First-principles data

TiGeO4 (Cmmm), (010) face, d_slab = 9.6 Å by SevenNet-0+D3(BJ) (machine-learned potential) => surface formation energy 1.21 J m⁻²
ZnSnAsSb (R3m), (11-20) surface, 6.4 Å film by DFT (r2SCAN) => surface formation energy 0.57 J m⁻²
Al6Cu2Ru (P-3m1), (10-10) face, d_slab = 14.1 Å by PET-MAD-S 1.6 (machine-learned potential) => surface formation energy 1.65 J m⁻²
ScV2N2Br (P-6m2), (11-20) surface, 4.7 Å film by DFT (PBE) => surface formation energy 0.65 J m⁻²